CdI2-type Cl2Fe (1T-type starting structure, octahedral coordination) was studied in r2SCAN+rVV10 (remark: doubtful: it includes the strain energy of another functional's geometry), where its ΔE relative to R-3m equals -0.08 meV/atom. Within DFT-PBE, ordered Si0.5Sn0.5 in P6_3mc, no. 186 is found to have a ΔE relative to R-3m of -57.84 meV/atom. lonsdaleite (C) was studied in PW91 (remark: doubtful: it includes the strain energy of another functional's geometry), where its ΔE relative to R-3m equals 151.2 meV/atom. 3C-GaP was studied in DFT-PBEsol, where its ΔE relative to R-3m equals -128.2 meV/atom. rock-salt SiC in Fm-3m was studied in GFN1-xTB (tight binding), where its ΔE relative to R-3m equals 212.2 meV/atom. Within DFT (LDA), Cs2O in Pnnm, no. 58 (remark: doubtful: it includes the strain energy of another functional's geometry) is found to have a ΔE relative to R-3m of 66.19 meV/atom. BiNaS2 in P4/mmm, no. 123 was studied in vdW-DF-cx, where its ΔE relative to R-3m equals 103.1 meV/atom. ordered Sn0.5Ge0.5 in P6_3/mmc, no. 194 was studied in PET-OMAD-S (machine-learned potential), where its ΔE relative to R-3m equals 44.52 meV/atom. tetragonal FLaO in P4/nmm, no. 129 was studied in DFT-PBEsol (remark: doubtful: it includes the strain energy of another functional's geometry), where its ΔE relative to R-3m equals -2.15 meV/atom. MgO2 in P42/mnm was studied in LAK (remark: doubtful: it includes the strain energy of another functional's geometry), where its ΔE relative to R-3m equals 893.3 meV/atom. Within AM05, AuAlO2 in R-3m (started as C2/m) (remark: doubtful: it includes the strain energy of another functional's geometry) is found to have a ΔE relative to R-3m of -0.01 meV/atom. Within PET-OMat-S (machine-learned potential), FeNi3 in Pmmn, no. 59 is found to have a ΔE relative to R-3m of -54.88 meV/atom. FeNi in Pm-3m, no. 221 was studied in optB88-vdW (remark: doubtful: it includes the strain energy of another functional's geometry), where its ΔE relative to R-3m equals 67.32 meV/atom. InGaN2 in Pna21 was studied in PBE+rVV10L (remark: doubtful: it includes the strain energy of another functional's geometry), where its ΔE relative to R-3m equals -345.0 meV/atom. Within r2SCAN+D3(BJ), ClY in P6_3mc, no. 186 is found to have a ΔE relative to R-3m of 165.1 meV/atom. Within DFT (LDA), bcc Sb is found to have a ΔE relative to R-3m of 216.5 meV/atom. Within DFT-PBEsol, ordered CdSe0.5Te0.5 in R3m, no. 160 is found to have a ΔE relative to R-3m of -103.6 meV/atom. Within Tersoff (force field), 2H-Si0.5Ge0.5 is found to have a ΔE relative to R-3m of 2.24 meV/atom. HfZrO4 in I41/a was studied in DFT-PBE (remark: doubtful: it includes the strain energy of another functional's geometry), where its ΔE relative to R-3m equals -33.59 meV/atom. ScAlN2 in I41/amd was studied in DFT-PBEsol, where its ΔE relative to R-3m equals 44.33 meV/atom. Within DFT (r2SCAN), CaGa2 in P6/mmm, no. 191 (starting from the P-3m1 structure) (remark: doubtful: it includes the strain energy of another functional's geometry) is found to have a ΔE relative to R-3m of -139.8 meV/atom. ordered Ti0.5Zr0.5O2 in Cmmm, no. 65 was studied in PW91 (remark: doubtful: it includes the strain energy of another functional's geometry), where its ΔE relative to R-3m equals -135.5 meV/atom. Within PET-OMat-S (machine-learned potential), CaGe2 in Cmmm, no. 65 is found to have a ΔE relative to R-3m of 99.56 meV/atom. Within DFT (LDA), LiGaO2 in Pna21 is found to have a ΔE relative to R-3m of -13.45 meV/atom. Bi2Se3 in C2/c, no. 15 was studied in PBE+D3(BJ), where its ΔE relative to R-3m equals 87.10 meV/atom. Mg3ZnO4 in P4/mmm was studied in RPBE, where its ΔE relative to R-3m equals -1.78 meV/atom. Within PET-OMat-S (machine-learned potential), AgBiS2 in P4/mmm, no. 123 is found to have a ΔE relative to R-3m of 90.11 meV/atom. ordered PbS0.5Se0.5 in Pmm2, no. 25 was studied in DFT-PBEsol, where its ΔE relative to R-3m equals 12.78 meV/atom and its harmonic average of the effective mass of holes over crystal directions equals 0.121 m_e. In2PAs in P-4m2 was studied in PW91, where its ΔE relative to R-3m equals -216.4 meV/atom. CoLiO2 in P6_3mc, no. 186 was studied in rSCAN, where its ΔE relative to R-3m equals 21.04 meV/atom. 3R-S2W in R3m, no. 160 was studied in PET-MAD-S 1.6 (machine-learned potential) (remark: doubtful: it includes the strain energy of another functional's geometry), where its ΔE relative to R-3m equals -285.8 meV/atom. Within DFT (r2SCAN), CdCl2 in P-4m2, no. 115 (remark: doubtful: it includes the strain energy of another functional's geometry) is found to have a ΔE relative to R-3m of 93.01 meV/atom.